Calculations on monoclinic YClBr2 (space group C2/m, No. 12) with rev-vdW-DF2 yield a K_0 of 11 GPa.

Calculations on tetragonal EuZnSbF (space group P4/nmm, No. 129) with SevenNet-0 (machine-learned potential) yield a K_0 of 51 GPa.

Calculations on monoclinic In5N2P3 (space group Cm, No. 8) with DFT-PBEsol yield a K_0 of 84 GPa.

Calculations on trigonal Al2BPAs2 (space group P3m1, No. 156) with PET-OMat-S (machine-learned potential) yield a K_0 of 81 GPa.

With DFT-PBEsol, we obtain for orthorhombic Ga2AlAsSb2 (space group C222, No. 21) a K_0 of 58 GPa.

With DFT-PBEsol, we obtain for hexagonal ZrSe (space group P63/mmc, No. 194) a K_0 of 131 GPa.

Calculations on orthorhombic ordered Cd0.75Zn0.25S0.25Te0.25Se0.5 (space group Amm2, No. 38) with BEEF-vdW yield a K_0 of 41 GPa.

Calculations on tetragonal Y6Cu2ZnAg3 (space group I4mm, No. 107) with DFT-PBEsol yield a K_0 of 75 GPa.

Calculations on LaScPd2 (space group P4/mmm) with DFT-PBEsol yield a K_0 of 95 GPa.

Calculations on orthorhombic ordered BaSn0.5Ge0.5 (space group Amm2, No. 38) with DFT (LDA) yield a K_0 of 37 GPa.

Calculations on tetragonal LiMnPt2Sn2 (space group P-4m2, No. 115) with SevenNet-l3i5 (machine-learned potential) yield a K_0 of 86 GPa.

With DFT-PBEsol, we obtain for tetragonal Nb2MoSi (space group P42/mmc, No. 131) a K_0 of 220 GPa.

Calculations on tetragonal Rh2NiGa3 (space group P4/mmm, No. 123) with MACE-MPA-0 (machine-learned potential) yield a K_0 of 172 GPa.

With PET-OMat-S+D3(BJ) (machine-learned potential), we obtain for monoclinic BiSb3Se4Te2 (space group Cm, No. 8) a K_0 of 35 GPa.

Calculations on orthorhombic Pd5Te (space group Cmmm, No. 65) with MACE-MPA-0 (machine-learned potential) yield a K_0 of 139 GPa.

With DFT-PBEsol, we obtain for monoclinic Rb2KAg3C6 (space group C2/m, No. 12) a K_0 of 31 GPa.

With SevenNet-0 (machine-learned potential), we obtain for trigonal Co6PdNi (space group P3m1, No. 156) a K_0 of 200 GPa.

With PBEsol+SOC, we obtain for tetragonal BaAgSn (space group P4/nmm, No. 129) a K_0 of 37 GPa.

Calculations on ZrRhAs (space group Pnma) with DFT-PBEsol yield a K_0 of 196 GPa.

With DFT-PBEsol, we obtain for YScSn (space group P4/nmm) a K_0 of 70 GPa.

With SevenNet-0 (machine-learned potential), we obtain for SrAu2P (space group I-4m2) a K_0 of 66 GPa.

Calculations on tetragonal MnRuIn2Sn2 (space group P4212, No. 90) with MACE-MPA-0 (machine-learned potential) yield a K_0 of 71 GPa.

Calculations on Y5RuCu4 (space group P4/mmm) with PET-OMAD-S (machine-learned potential) yield a K_0 of 78 GPa.

With DFT-PBEsol, we obtain for tetragonal Sc5Au4In (space group P4/mmm, No. 123) a K_0 of 104 GPa.

With DFT-PBEsol, we obtain for cubic Hg3PbTe4 (space group Pm-3m, No. 221) a K_0 of 53 GPa.

Calculations on TiCr2MnO8 (space group Cm) with PET-OMat-S (machine-learned potential) yield a K_0 of 149 GPa.

With DFT-PBEsol, we obtain for tetragonal TaMo5Mn2Ru4 (space group I4mm, No. 107) a K_0 of 287 GPa.

With DFT-r2SCAN, we obtain for LaLu3O6 (space group Cm) a K_0 of 143 GPa.

With rev-vdW-DF2, we obtain for H4NI (space group P4/nmm) a K_0 of 12 GPa. In experiments on H4NI (8-coordinate, Pm-3m), the bulk modulus is 18.8 GPa (8-coordinate polymorph).

With SevenNet-0 (machine-learned potential), we obtain for orthorhombic ordered Sn0.5Ge0.5PtO4 (space group Immm, No. 71) a K_0 of 171 GPa.

Calculations on Ti4Mo2CoNi (space group I4/mmm) with SevenNet-l3i5 (machine-learned potential) yield a K_0 of 187 GPa.

Calculations on orthorhombic YbNi2As2 (space group Fmmm, No. 69) with MACE-MPA-0 (machine-learned potential) yield a K_0 of 103 GPa.